Relaxed structures from a DFT study of these cases:
- H2 adsorbed on a full inhibitor layer of butyltrihydroxysilane (bound by Si(nBu)(OH)3 → SiC4H11O3* + ½ H2; 5.1 per nm²) on bare Ru(0001)
- the reaction C4H11O3Si* + H2 → Si(nBu)(OH)3 + H* at a full inhibitor layer of butyltrihydroxysilane (bound by Si(nBu)(OH)3 → SiC4H11O3* + ½ H2; 5.1 per nm²) on bare Ru(0001)

They can include metastable forms and reference structures, such as a clean host or a free molecule. Learned potentials proposed many of the starting structures, and made any amorphous part.

A slab (C32H88O24Ru100Si8), relaxed in r2SCAN+rVV10 with the first 50 atoms held:
252
Lattice="13.485 0 0 -6.7425 11.6784 0 0 0 32.5" pbc="T T F"
Ru 0 1.557 6
Ru 2.697 1.557 6
Ru 5.394 1.557 6
Ru 8.091 1.557 6
Ru 10.788 1.557 6
Ru -1.349 3.893 6
Ru 1.348 3.893 6
Ru 4.045 3.893 6
Ru 6.742 3.893 6
Ru 9.439 3.893 6
Ru -2.697 6.229 6
Ru 0 6.229 6
Ru 2.697 6.229 6
Ru 5.394 6.229 6
Ru 8.091 6.229 6
Ru -4.046 8.564 6
Ru -1.349 8.564 6
Ru 1.348 8.564 6
Ru 4.045 8.564 6
Ru 6.742 8.564 6
Ru -5.394 10.9 6
Ru -2.697 10.9 6
Ru 0 10.9 6
Ru 2.697 10.9 6
Ru 5.394 10.9 6
Ru 1.348 0.779 8.126
Ru 4.045 0.779 8.126
Ru 6.742 0.779 8.126
Ru 9.439 0.779 8.126
Ru 12.136 0.779 8.126
Ru 0 3.114 8.126
Ru 2.697 3.114 8.126
Ru 5.394 3.114 8.126
Ru 8.091 3.114 8.126
Ru 10.788 3.114 8.126
Ru -1.349 5.45 8.126
Ru 1.348 5.45 8.126
Ru 4.045 5.45 8.126
Ru 6.742 5.45 8.126
Ru 9.439 5.45 8.126
Ru -2.697 7.786 8.126
Ru 0 7.786 8.126
Ru 2.697 7.786 8.126
Ru 5.394 7.786 8.126
Ru 8.091 7.786 8.126
Ru -4.046 10.121 8.126
Ru -1.349 10.121 8.126
Ru 1.348 10.121 8.126
Ru 4.045 10.121 8.126
Ru 6.742 10.121 8.126
Ru 2.695 1.546 10.246
Ru 10.791 1.557 10.25
Ru 4.035 3.895 10.238
Ru 5.398 6.228 10.23
Ru -0.001 1.559 10.267
Ru 5.391 1.55 10.255
Ru 8.087 1.56 10.26
Ru -1.344 3.897 10.266
Ru 1.344 3.88 10.259
Ru 6.745 3.893 10.255
Ru 9.442 3.895 10.263
Ru -2.695 6.223 10.257
Ru 0 6.225 10.265
Ru 2.695 6.233 10.251
Ru 8.086 6.231 10.259
Ru -4.047 8.568 10.262
Ru -1.335 8.567 10.267
Ru 1.352 8.56 10.265
Ru 4.048 8.569 10.254
Ru 6.748 8.569 10.255
Ru -5.389 10.908 10.278
Ru -2.69 10.896 10.268
Ru 0.002 10.902 10.262
Ru 2.703 10.897 10.255
Ru 5.398 10.9 10.252
Ru 4.028 5.432 12.239
Ru 1.336 0.809 12.331
Ru 4.05 0.78 12.304
Ru 6.734 0.791 12.3
Ru 9.441 0.785 12.282
Ru 12.145 0.775 12.262
Ru -0.01 3.111 12.326
Ru 2.705 3.128 12.253
Ru 5.349 3.128 12.264
Ru 8.098 3.121 12.293
Ru 10.797 3.095 12.293
Ru 1.387 5.414 12.293
Ru 6.704 5.429 12.296
Ru -1.358 5.458 12.304
Ru 9.422 5.464 12.3
Ru -2.682 7.781 12.272
Ru 0.031 7.764 12.315
Ru 2.723 7.772 12.295
Ru 5.395 7.759 12.278
Ru 8.077 7.793 12.291
Ru -4.027 10.123 12.312
Ru -1.316 10.12 12.315
Ru 1.36 10.116 12.284
Ru 4.053 10.136 12.299
Ru 6.742 10.14 12.305
O 4.03 0.846 14.425
O 10.781 3.02 14.437
O 5.137 3.215 14.43
O 6.537 5.219 14.4
O -2.615 7.742 14.415
O 2.909 7.681 14.388
O 8.039 7.893 14.426
O -1.176 10.059 14.411
O 1.382 10.163 14.447
O 4.065 10.257 14.386
O 9.384 0.785 14.505
O 6.658 1.003 14.541
O 1.61 1.164 14.488
O -1.461 5.544 14.454
O 5.368 7.689 14.461
O -3.882 9.892 14.549
O 6.584 10.034 14.489
H 2.648 1.036 14.556
H 9.307 3.128 14.599
O 8.284 3.234 14.561
O -0.163 3.316 14.626
H 5.7 4.088 14.571
H 2.561 4.891 14.564
O 9.205 5.634 14.56
H 8.958 6.607 14.621
H -2.216 6.842 14.648
H 4.364 7.803 14.638
H -4.525 9.097 14.551
H 5.644 10.373 14.614
H 10.097 1.426 14.724
H 7.455 1.541 14.718
O 1.686 5.297 14.711
H -0.4 6.651 14.678
O 0.243 7.428 14.651
H 0.4 10.23 14.677
H 0.593 3.926 14.762
Si 2.749 10.877 15.044
Si 5.225 1.69 15.066
Si -1.618 4.051 15.063
Si 7.901 4.765 15.096
Si 6.672 8.471 15.068
Si -2.397 9.26 15.051
H 12.337 1.429 15.158
Si 1.737 6.94 15.161
O 12.727 0.754 15.727
Si 0.861 0.956 15.942
H -4.801 10.756 15.897
O -5.221 11.29 16.598
C 5.176 1.877 16.917
C -1.966 4.149 16.892
H 5.588 4.373 16.862
C 7.708 4.81 16.948
C 6.859 8.539 16.913
C -2.402 9.159 16.904
C 2.783 10.813 16.888
H 9.962 2.647 16.993
H 0.721 3.213 16.968
H -2.647 5.004 17.001
C 2.01 7.007 16.996
H -3.848 7.535 17.009
H 4.529 2.748 17.086
H 5.929 6.043 17.109
H 7.793 9.093 17.06
H 3.29 9.872 17.116
H 5.473 10.174 17.062
C 1.219 2.272 17.212
H 2.296 2.485 17.213
H 2.743 6.215 17.207
H 2.524 7.944 17.232
H 0.72 10.209 17.168
H 6.169 2.193 17.266
H 7.029 7.549 17.337
H -1.392 9.349 17.28
H -3.005 10.001 17.255
H 3.465 11.59 17.255
H 3.707 0.371 17.372
H 11.54 2.052 17.438
H 8.075 3.866 17.369
C 6.26 5.043 17.401
H 8.362 5.584 17.366
H -2.215 7.072 17.441
C 10.878 2.917 17.536
H -1.069 4.426 17.455
C -2.951 7.878 17.539
H 0.169 6.011 17.564
C 5.744 9.288 17.642
H 7.785 0.178 17.664
H 4.85 8.651 17.687
C 1.467 10.844 17.662
C 4.653 0.736 17.783
H -1.392 11.572 17.759
C 0.8 6.836 17.916
H 0.17 7.733 17.86
H -0.25 1.449 18.584
C 0.788 1.805 18.61
H 3.932 4.445 18.768
H 1.387 0.94 18.903
C 6.057 4.848 18.897
C 10.538 3.141 19.005
C -3.285 8.097 19.012
H 2.069 9.332 19.042
H 7.006 10.372 18.985
H 9.836 3.976 19.088
H 4.323 6.132 19.092
H -4.073 8.857 19.079
C 6.113 9.741 19.053
C 1.671 10.351 19.091
C 4.415 1.166 19.228
H 9.027 1.598 19.163
H 3.748 2.036 19.224
H 6.352 3.828 19.17
C 4.616 5.102 19.313
H 8.885 6.395 19.292
H 0.305 3.752 19.363
H 6.726 5.518 19.449
H 1.772 5.642 19.405
C 1.19 6.568 19.366
H 5.31 10.38 19.44
H 11.445 3.451 19.537
H -2.411 8.534 19.508
H -0.385 9.789 19.456
H 10.649 1.065 19.607
H 2.449 10.951 19.571
H -3.853 11.364 19.647
H 5.357 1.518 19.668
C 9.95 1.904 19.664
C 0.9 2.887 19.675
H 1.937 3.239 19.728
H -2.92 6.083 19.715
C -3.709 6.836 19.745
H 1.863 7.359 19.714
H 7.168 7.949 19.679
C 0.408 10.371 19.932
H -0.689 5.672 19.971
C 6.357 8.593 20.023
C 3.81 0.069 20.093
H 5.463 7.972 20.129
H 0.037 11.392 20.054
H -2.252 10.902 20.199
C -0.009 6.464 20.296
H -0.577 7.397 20.311
H 4.459 4.933 20.381
H 9.716 2.075 20.717
H -3.94 7.039 20.793
H 0.574 9.955 20.928
H -0.597 2.073 21.015
C 0.443 2.411 21.046
H 6.628 8.959 21.015
H 3.573 0.433 21.095
H 0.294 6.24 21.32
H 1.05 1.568 21.387
H 0.515 3.202 21.794

A slab (C32H90O24Ru100Si8), relaxed in r2SCAN+rVV10 with the first 50 atoms held:
254
Lattice="13.485 0 0 -6.7425 11.6784 0 0 0 32.5" pbc="T T F"
Ru 0 1.557 6
Ru 2.697 1.557 6
Ru 5.394 1.557 6
Ru 8.091 1.557 6
Ru 10.788 1.557 6
Ru -1.349 3.893 6
Ru 1.348 3.893 6
Ru 4.045 3.893 6
Ru 6.742 3.893 6
Ru 9.439 3.893 6
Ru -2.697 6.229 6
Ru 0 6.229 6
Ru 2.697 6.229 6
Ru 5.394 6.229 6
Ru 8.091 6.229 6
Ru -4.046 8.564 6
Ru -1.349 8.564 6
Ru 1.348 8.564 6
Ru 4.045 8.564 6
Ru 6.742 8.564 6
Ru -5.394 10.9 6
Ru -2.697 10.9 6
Ru 0 10.9 6
Ru 2.697 10.9 6
Ru 5.394 10.9 6
Ru 1.348 0.779 8.126
Ru 4.045 0.779 8.126
Ru 6.742 0.779 8.126
Ru 9.439 0.779 8.126
Ru 12.136 0.779 8.126
Ru 0 3.114 8.126
Ru 2.697 3.114 8.126
Ru 5.394 3.114 8.126
Ru 8.091 3.114 8.126
Ru 10.788 3.114 8.126
Ru -1.349 5.45 8.126
Ru 1.348 5.45 8.126
Ru 4.045 5.45 8.126
Ru 6.742 5.45 8.126
Ru 9.439 5.45 8.126
Ru -2.697 7.786 8.126
Ru 0 7.786 8.126
Ru 2.697 7.786 8.126
Ru 5.394 7.786 8.126
Ru 8.091 7.786 8.126
Ru -4.046 10.121 8.126
Ru -1.349 10.121 8.126
Ru 1.348 10.121 8.126
Ru 4.045 10.121 8.126
Ru 6.742 10.121 8.126
Ru 10.789 1.556 10.247
Ru 4.053 3.9 10.218
Ru 2.696 6.226 10.245
Ru 5.394 6.23 10.238
Ru 2.692 1.541 10.256
Ru 0.008 1.56 10.269
Ru 5.381 1.555 10.259
Ru 8.088 1.558 10.259
Ru -1.346 3.894 10.265
Ru 1.331 3.891 10.251
Ru 6.745 3.888 10.253
Ru 9.44 3.896 10.261
Ru -2.696 6.221 10.259
Ru -0.002 6.227 10.269
Ru 8.088 6.233 10.258
Ru -4.047 8.568 10.264
Ru -1.338 8.566 10.266
Ru 1.351 8.562 10.262
Ru 4.047 8.569 10.252
Ru 6.747 8.57 10.258
Ru -5.39 10.907 10.286
Ru -2.692 10.897 10.271
Ru 0.001 10.901 10.259
Ru 2.699 10.899 10.252
Ru 5.399 10.902 10.255
Ru 4.04 5.444 12.234
Ru 1.327 0.784 12.345
Ru 4.047 0.77 12.314
Ru 6.733 0.786 12.298
Ru 9.442 0.782 12.282
Ru 12.146 0.781 12.261
Ru -0.018 3.108 12.323
Ru 2.682 3.131 12.291
Ru 5.365 3.126 12.279
Ru 8.096 3.118 12.291
Ru 10.791 3.096 12.286
Ru 1.371 5.438 12.287
Ru 6.709 5.431 12.284
Ru -1.359 5.45 12.306
Ru 9.421 5.464 12.301
Ru -2.684 7.775 12.273
Ru 0.026 7.768 12.311
Ru 2.723 7.772 12.291
Ru 5.389 7.756 12.277
Ru 8.075 7.792 12.292
Ru -4.027 10.116 12.317
Ru -1.318 10.117 12.312
Ru 1.359 10.117 12.282
Ru 4.047 10.137 12.285
Ru 6.734 10.136 12.311
H 2.366 2.837 13.966
H 3.101 3.312 13.964
O 4.042 0.808 14.425
O 10.76 3.033 14.406
O 5.262 3.186 14.413
O 6.545 5.198 14.433
O -2.612 7.711 14.416
O 2.894 7.716 14.394
O 8.028 7.882 14.428
O -1.163 10.036 14.401
O 4.06 10.254 14.401
O 9.418 0.783 14.512
O 6.68 0.947 14.527
H 5.873 4.322 14.521
O -1.446 5.502 14.459
O 5.354 7.648 14.474
O 6.484 9.999 14.523
H 5.449 10.15 14.518
O 1.382 10.163 14.451
H 2.612 0.843 14.598
O 1.575 0.927 14.558
H 9.341 3.12 14.578
O 8.3 3.215 14.563
O -0.126 3.285 14.603
H 2.543 4.963 14.616
O 9.18 5.638 14.586
H 8.908 6.61 14.635
H -2.223 6.808 14.649
O 0.204 7.453 14.631
H 4.347 7.774 14.64
H -4.513 9.084 14.564
O -3.862 9.868 14.565
H 10.15 1.41 14.723
H 7.465 1.504 14.698
H 0.587 3.945 14.728
O 1.658 5.356 14.685
H -0.415 6.654 14.663
H 0.392 10.227 14.668
Si 5.247 1.678 15.032
Si -2.374 9.228 15.049
Si -1.589 3.99 15.054
Si 7.93 4.72 15.136
Si 6.658 8.437 15.082
Si 2.737 10.879 15.056
Si 1.703 6.992 15.151
H 5.696 11.644 15.429
O 12.733 0.726 15.94
Si 0.88 0.822 16.05
H -4.684 10.684 16.003
O -5.144 11.176 16.709
C 5.201 1.87 16.888
H 9.866 2.745 16.944
C -1.911 4.081 16.888
H 5.563 4.379 16.868
C 6.893 8.445 16.918
C -2.348 9.141 16.9
C 2.784 10.799 16.901
H 4.55 2.741 17.043
H 0.799 3.126 16.992
C 7.692 4.752 16.981
H -2.481 5.009 17.033
C 1.943 7.041 16.989
H -3.874 7.591 17.02
H 7.792 9.055 17.05
H 5.946 6.043 17.105
H 3.327 9.876 17.13
H 0.739 10.122 17.147
H 6.195 2.203 17.22
H 2.691 6.266 17.207
H -2.881 10.031 17.247
C 1.221 2.164 17.289
H 7.168 7.446 17.262
H 2.422 7.987 17.259
H -1.32 9.27 17.252
H 3.429 11.604 17.276
H 3.731 0.395 17.431
H 11.369 1.994 17.405
H 2.305 2.306 17.373
H 8.003 3.784 17.393
H -0.982 4.224 17.449
C 6.244 5.037 17.409
H 8.375 5.484 17.428
H 0.098 5.997 17.446
H 5.539 10.035 17.44
C 10.794 2.918 17.506
H -2.283 7.071 17.53
H 7.738 0.103 17.64
C -2.98 7.915 17.567
C 1.454 10.784 17.655
C 4.698 0.756 17.796
H 0.064 7.703 17.811
H 4.896 8.429 17.766
C 5.809 9.039 17.81
H -1.364 11.579 17.767
C 0.704 6.815 17.856
H -0.421 1.54 18.558
C 0.655 1.727 18.651
H 3.875 4.593 18.76
H 1.097 0.766 18.934
C 6.02 4.866 18.905
C 10.451 3.169 18.969
H 9.84 4.075 19.044
C -3.357 8.217 19.014
H -4.069 9.049 19.016
H 8.8 1.767 19.081
H 4.364 6.252 19.108
H 2.077 9.304 19.06
C 1.639 10.308 19.091
C 4.525 1.226 19.238
H 3.938 2.152 19.233
H 6.257 3.833 19.186
C 4.595 5.203 19.316
H 1.634 5.58 19.339
C 1.034 6.495 19.309
H 8.637 6.671 19.271
C 6.268 9.169 19.258
H 7.184 9.771 19.271
H -0.412 9.689 19.409
H 11.376 3.381 19.52
H 0.398 3.678 19.504
H 6.725 5.5 19.456
H -2.469 8.586 19.539
H 10.35 1.104 19.596
C 9.726 2.001 19.616
H 6.543 8.179 19.64
H 2.382 10.938 19.586
H 5.503 1.5 19.654
H -0.88 5.577 19.749
H 1.672 7.285 19.721
H -3.873 11.598 19.719
C 0.874 2.73 19.775
H -3.234 6.202 19.805
C -3.942 7.032 19.763
H 4.953 10.801 19.793
H 1.944 2.943 19.874
C 0.357 10.287 19.904
H -0.041 11.296 20.027
C 3.841 0.2 20.132
C -0.21 6.331 20.17
H -0.77 7.267 20.23
H 4.308 9.208 20.19
C 5.223 9.806 20.16
H -2.312 10.965 20.217
H 4.422 5.028 20.38
H 9.467 2.204 20.657
H -4.209 7.297 20.788
H 0.516 9.868 20.899
H -0.752 2.026 21.026
H 3.679 0.59 21.14
C 0.319 2.233 21.104
H 0.039 6.023 21.188
H 5.584 9.916 21.184
H 0.811 1.305 21.406
H 0.461 2.964 21.903

A slab (C32H90O24Ru100Si8), relaxed in r2SCAN+rVV10 with the first 50 atoms held:
254
Lattice="13.485 0 0 -6.7425 11.6784 0 0 0 32.5" pbc="T T F"
Ru 0 1.557 6
Ru 2.697 1.557 6
Ru 5.394 1.557 6
Ru 8.091 1.557 6
Ru 10.788 1.557 6
Ru -1.349 3.893 6
Ru 1.348 3.893 6
Ru 4.045 3.893 6
Ru 6.742 3.893 6
Ru 9.439 3.893 6
Ru -2.697 6.229 6
Ru 0 6.229 6
Ru 2.697 6.229 6
Ru 5.394 6.229 6
Ru 8.091 6.229 6
Ru -4.046 8.564 6
Ru -1.349 8.564 6
Ru 1.348 8.564 6
Ru 4.045 8.564 6
Ru 6.742 8.564 6
Ru -5.394 10.9 6
Ru -2.697 10.9 6
Ru 0 10.9 6
Ru 2.697 10.9 6
Ru 5.394 10.9 6
Ru 1.348 0.779 8.126
Ru 4.045 0.779 8.126
Ru 6.742 0.779 8.126
Ru 9.439 0.779 8.126
Ru 12.136 0.779 8.126
Ru 0 3.114 8.126
Ru 2.697 3.114 8.126
Ru 5.394 3.114 8.126
Ru 8.091 3.114 8.126
Ru 10.788 3.114 8.126
Ru -1.349 5.45 8.126
Ru 1.348 5.45 8.126
Ru 4.045 5.45 8.126
Ru 6.742 5.45 8.126
Ru 9.439 5.45 8.126
Ru -2.697 7.786 8.126
Ru 0 7.786 8.126
Ru 2.697 7.786 8.126
Ru 5.394 7.786 8.126
Ru 8.091 7.786 8.126
Ru -4.046 10.121 8.126
Ru -1.349 10.121 8.126
Ru 1.348 10.121 8.126
Ru 4.045 10.121 8.126
Ru 6.742 10.121 8.126
Ru 10.789 1.555 10.241
Ru 1.333 3.893 10.249
Ru 4.054 3.9 10.22
Ru 2.696 6.226 10.246
Ru 5.394 6.228 10.239
Ru 5.398 10.902 10.25
Ru 2.692 1.542 10.254
Ru 0.005 1.558 10.264
Ru 5.382 1.557 10.26
Ru 8.087 1.558 10.259
Ru -1.346 3.894 10.265
Ru 6.744 3.888 10.256
Ru 9.44 3.895 10.26
Ru -2.695 6.221 10.256
Ru -0.002 6.228 10.27
Ru 8.087 6.232 10.257
Ru -4.048 8.57 10.261
Ru -1.336 8.567 10.266
Ru 1.35 8.562 10.264
Ru 4.046 8.57 10.252
Ru 6.746 8.569 10.255
Ru -5.39 10.907 10.285
Ru -2.691 10.897 10.272
Ru 0.001 10.9 10.261
Ru 2.7 10.897 10.254
Ru 4.04 5.443 12.236
Ru 1.321 0.783 12.347
Ru 4.046 0.771 12.31
Ru 6.733 0.786 12.297
Ru 9.446 0.781 12.283
Ru 12.144 0.779 12.251
Ru -0.021 3.104 12.323
Ru 2.681 3.128 12.29
Ru 5.365 3.128 12.284
Ru 8.098 3.117 12.29
Ru 10.794 3.091 12.286
Ru 1.372 5.438 12.289
Ru 6.708 5.431 12.29
Ru -1.359 5.451 12.304
Ru 9.422 5.464 12.296
Ru -2.683 7.778 12.265
Ru 0.026 7.77 12.316
Ru 2.721 7.771 12.292
Ru 5.389 7.757 12.274
Ru 8.075 7.792 12.286
Ru -4.028 10.118 12.318
Ru -1.318 10.117 12.318
Ru 1.36 10.116 12.287
Ru 4.053 10.138 12.294
Ru 6.733 10.137 12.313
H 2.363 2.833 13.968
H 3.101 3.297 13.968
O 4.041 0.809 14.411
O 10.766 3.026 14.412
O 5.263 3.186 14.424
O -2.61 7.723 14.385
O 2.891 7.705 14.387
O 8.031 7.872 14.414
O -1.175 10.04 14.414
O 4.072 10.247 14.395
O 9.412 0.777 14.512
O 6.679 0.941 14.521
H 5.882 4.325 14.543
O 6.552 5.198 14.46
O -1.451 5.505 14.451
O 5.352 7.653 14.457
O 6.537 9.999 14.514
O 1.394 10.161 14.455
H 2.614 0.83 14.606
O 1.578 0.912 14.563
H 9.344 3.114 14.574
O 8.304 3.213 14.551
O -0.125 3.295 14.6
H 2.541 4.946 14.628
O 9.187 5.644 14.558
H 8.897 6.616 14.608
H -2.231 6.82 14.628
H 4.348 7.785 14.631
H -4.518 9.086 14.565
O -3.873 9.873 14.576
H 5.546 10.249 14.596
H 10.131 1.417 14.729
H 7.471 1.486 14.699
H 0.587 3.958 14.726
O 1.658 5.346 14.693
H -0.411 6.649 14.689
O 0.21 7.446 14.68
H 0.414 10.237 14.686
H 12.443 0.662 14.902
Si 5.247 1.672 15.028
Si -1.589 3.996 15.053
Si 7.952 4.719 15.132
Si 6.66 8.433 15.067
Si -2.387 9.231 15.057
Si 2.758 10.873 15.059
Si 1.715 6.979 15.171
O 12.702 0.739 15.833
Si 0.844 0.81 16.035
H -4.801 10.63 16.046
O -5.24 11.158 16.736
C 5.169 1.789 16.888
C -1.926 4.109 16.88
H -1.736 6.937 16.887
H -3.473 7.137 16.875
C 6.884 8.4 16.902
C -2.351 8.992 16.906
C 2.799 10.816 16.905
H 9.989 2.629 17.012
H 0.721 3.093 16.967
H 5.707 4.217 16.996
C 7.809 4.734 16.984
H -2.6 4.97 16.966
C 2.079 7.027 16.993
H 4.506 2.643 17.083
H 2.863 6.265 17.129
H 7.832 8.924 17.063
H 3.741 0.201 17.19
H 7.067 7.375 17.229
H 2.581 7.979 17.195
H 3.347 9.903 17.155
H 0.756 10.133 17.163
H 6.149 2.095 17.279
C 1.2 2.158 17.265
H 2.28 2.352 17.284
H 5.994 5.9 17.252
C -2.548 7.53 17.318
H -1.386 9.341 17.288
H 3.44 11.631 17.264
H 8.212 3.788 17.363
H -1.027 4.4 17.435
H 8.459 5.512 17.403
H -3.106 9.63 17.375
H 5.588 10.055 17.368
H 11.546 2.036 17.508
C 6.378 4.909 17.507
H 7.745 0.128 17.613
C 10.897 2.912 17.562
C 4.641 0.592 17.672
H 4.892 8.479 17.741
C 1.466 10.812 17.654
H -1.366 11.462 17.656
H 0.329 5.974 17.75
C 5.823 9.064 17.773
C 0.982 6.808 18.036
H 0.336 7.693 18.074
H -0.321 1.44 18.641
C 0.73 1.755 18.671
C -2.582 7.309 18.829
H 1.29 0.877 19.005
C 10.531 3.211 19.012
H 9.882 4.094 19.047
H 4.147 4.301 19.012
C 6.274 4.694 19.01
H -2.406 6.249 19.042
C 4.295 0.944 19.116
H 3.598 1.79 19.11
H 8.76 7.147 19.095
H 2.074 9.369 19.105
C 1.647 10.377 19.104
H 8.927 1.762 19.175
H 6.587 3.67 19.248
C 6.272 9.223 19.221
H 7.201 9.804 19.227
H 4.568 5.981 19.343
H -1.747 7.851 19.285
H -4.116 8.788 19.261
H -3.96 11.099 19.347
H 0.312 3.745 19.353
H 2.1 5.572 19.376
C 1.564 6.525 19.419
C 4.867 4.945 19.525
H 6.985 5.355 19.521
C -3.89 7.742 19.473
H -0.393 9.748 19.46
H 5.192 1.304 19.636
H 11.441 3.485 19.558
H 2.324 7.282 19.648
H 6.521 8.239 19.636
H 2.396 11.017 19.58
H 10.498 1.162 19.705
C 9.847 2.041 19.699
C 0.867 2.867 19.702
H 4.977 10.891 19.679
H 1.917 3.18 19.762
C 0.364 10.392 19.915
C -3.074 11.46 19.876
H -2.383 10.62 19.964
H -0.053 11.4 19.969
H 4.307 9.327 20.138
C 5.231 9.909 20.09
H -0.257 5.76 20.323
C 0.533 6.484 20.537
H 4.778 4.755 20.596
H -3.861 7.624 20.559
H 9.586 2.268 20.735
H 0.058 7.457 20.671
H 3.366 0.073 20.884
H 0.527 10.043 20.937
H -0.675 2.14 21.04
C 0.373 2.45 21.08
H 5.587 10.056 21.111
H 0.95 1.603 21.46
H 0.993 6.204 21.487
H 0.452 3.263 21.804
